DFT results

formula	case	functional	remark	stacking energy with respect to AbC AcB [meV per unit cell]	distance from the top atomic plane of the lower layer to the bottom atomic plane of the upper layer [Å]
PtSSe (Se-Pt-S from the bottom) on ZrS2 bilayer with the top layer displaced halfway from the AbC AcB toward the AbC BaC stacking	site order bottom to top, uppercase = anion, coherently strained layers	optB86b-vdW	not checked against measurements; sensitive to the choice of valence shells	22.15	3.116